Simulation summary

[HSE06 hybrid DFT] low quartz (silicon dioxide), defect pair of a Ge dopant on a Si site and an As dopant on a Si site, charge 0, spin 1/2, about C1 symmetry, nucleus: O with 2 Si at 1.60 Å, 4.22 Å from the atom with the most spin (remark: this charge is never the stable one): integrated p spin density inside the atomic PAW sphere = 0.009 electrons